When Ni₂Li₂NaO₄ in C2/m, No. 12 is calculated with r2SCAN meta-GGA, the modulus of rigidity is 44 GPa and the tensile modulus is 110 GPa. We ran band alignment (HSE06, as a correction to r2SCAN+rVV10) on CdOHCl (101̄0) in P6₃mc, No. 186 (against: Si) and found that its HSE06 electron injection barrier from silicon at the most stable face is 0.02 eV, its HSE06 hole barrier Φh from Si at the lowest-energy surface is 2.90 eV and its HSE06 limiting injection barrier from Si is 0.02 eV. When CuPdBa in P6₃/mmc, No. 194 is calculated with r2SCAN+rVV10, the volume is 24.5 A^3/atom. When ScBeZnMgNaSe₅ in Pm, No. 6 is calculated with r2SCAN meta-GGA, the volume is 21.6 A^3/atom. We ran r2SCAN+rVV10 on In₂CuKSe₄ in I4̄2m, No. 121 and found that its volumetric mass density is 4.64 g cm⁻³, its formation energy ΔEcp relative to the most competing phases is 159 meV atom⁻¹ and its cohesive energy of the solid is 3.30 eV/atom. We ran r2SCAN meta-GGA on the (221) surface of Mo2ReAl in Fm-3m and found that its work function Φ is 4.52 eV. We ran r2SCAN meta-GGA on ZnBeMn₁₁Ca₅P₁₂ in P1, No. 1 and found that its bulk elastic modulus is 60 GPa. When IrTa₃Ge₂C in Fd3̄m, No. 227 is calculated with GGA-PBEsol, the calculated E_gap is 0.00 eV. We ran r2SCAN, for its lowest face on Ti₃Li₂N₄ in R3̄m, No. 166 and found that its surface energy is 0.27 J/m2 and its Φ is 2.61 eV. When PtSrO₃ in P6₃cm, No. 185 is calculated with r2SCAN meta-GGA, the modulus of rigidity is 41 GPa and the tensile modulus is 106 GPa. We ran r2SCAN meta-GGA on the (110) surface of RhNb2O6 in P42/mnm and found that its surface energy per unit area is 0.79 J/m2. We ran RPBE on the (101̄0) surface of nickeline (NiAs) in P6₃/mmc, No. 194 (slab: large) and found that its energy of hydrogen adsorption with the revised Perdew–Burke–Ernzerhof (RPBE) functional is 0.12 eV, its E_ads of CH₃ (RPBE) is 1.00 eV and its E_ads(H) − E_ads(CH₃) (RPBE) is -0.88 eV. We ran GGA-PBEsol on Ga₅Ti₈N₄ (0001) in P6̄m2, No. 187 and found that its surface energy per unit area is 1.32 J/m2. We ran r2SCAN meta-GGA on Bi₂Gd₃CaNaTe₂O₁₃ in C2/m, No. 12 and found that its volume is 17.9 A^3/atom. When AlCuBO₄ in Pnma, No. 62 is calculated with r2SCAN+U, the volume is 8.7 A^3/atom. We ran band alignment (HSE06, as a correction to r2SCAN+rVV10) on the (100) surface of SiBAsO6 in P212121 (against: CdTe) and found that its ΔEc relative to CdTe (HSE06, most stable surface) is -0.09 eV, its VBO for holes coming from CdTe (HSE06, most stable face) is 5.26 eV and its lower of the HSE06 electron and hole injection barriers from CdTe is -0.09 eV. When CaSc2O in P4/nmm is calculated with r2SCAN meta-GGA, the modulus of rigidity is 43 GPa and the tensile modulus is 108 GPa. When wurtzite InN is calculated with HSE06 hybrid DFT, the total magnetic moment per atom is 0.00 μB/atom. We ran HSE06 hybrid DFT on FeZnLaBaO₅ in P4mm, No. 99 and found that its E_f is -2.44 eV/atom. We ran the study of a defect (r2SCAN+rVV10, along one configuration coordinate) on the P_{S} defect in AlZn₂Cd₂LiS₆ in P2₁, No. 4 and found that its defect Huang-Rhys factor S is 13.1 and its acceptor emission bandwidth at RT is 0.34 eV. We ran r2SCAN meta-GGA on CdAc₃NaO₆ in R3̄c, No. 167 and found that its total magnetic moment per atom is 0.00 μB/atom. We ran r2SCAN+D4 on HgSbAs in R3m, No. 160 and found that its total magnetic moment per atom is 0.00 μB/atom. When AlSc₄Y₇N₁₂ in Cm, No. 8 is calculated with HSEsol, the calculated E_gap is 1.30 eV. We ran r2SCAN meta-GGA on ZrNi₂Sb in Pnma, No. 62 and found that its volume is 16.3 A^3/atom. When Ge₁₂Si₅ in Fd3̄m, No. 227 is calculated with HSE06 hybrid DFT, the E_f is 0.04 eV/atom. When the (10-1) surface of ReCl3 in P21/m (slab: large) is calculated with the study of adsorption in HSE06+D4 (starting from r2SCAN+rVV10's structures), the energy of adsorption of CO from the D4-corrected HSE06 hybrid functional is -0.33 eV. We ran HSE06 hybrid DFT on LiBS₂ in I4̄2d, No. 122 and found that its calculated minimum direct band gap is 3.36 eV, its volumetric mass density is 2.33 g cm⁻³ and its formation energy ΔEcp relative to the most competing phases is 9 meV atom⁻¹. We ran r2SCAN+rVV10 on Mo₆Cs₂Se₃S₃ in P6̄, No. 174 and found that its volumetric mass density is 5.70 g cm⁻³, its cohesive energy of the solid is 4.83 eV/atom and its DOS(EF) is 0.008 per eV per atom. When SnMgTlCsO₄ in P2₁, No. 4 is calculated with HSE06 hybrid DFT, the total magnetic moment per atom is 0.00 μB/atom. When the (10-11) surface of LaZr2N3 in P-3m1 is calculated with r2SCAN meta-GGA, the surface energy per unit area is 1.58 J/m2. We ran r2SCAN meta-GGA on WNb₂BaO₆ in P6̄2m, No. 189 and found that its calculated minimum direct band gap is 1.85 eV. When Fe₂₃B₆ (010) in Cmmm, No. 65 is calculated with RPBE (remark: on the first side of (010), next to Fe), the dissociation barrier of adsorbed N₂ (RPBE) is 1.20 eV, the RPBE energy barrier for dissociative chemisorption of N₂(g) is 0.98 eV, the RPBE dissociative adsorption energy of N₂ (adjacent fragments) is -1.54 eV and the RPBE transition-state energy for N₂ dissociation is 0.98 eV.